crystal; space group; theory; bulk modulus B [GPa]
lithium praseodymium double tungstate; No. 2; r2SCAN; 83
SnNi2Ca; No. 194; r2SCAN; 68
GaSc4Se2S; No. 10; r2SCAN; 83
Eu(OH)3; P63/m; r2SCAN; 74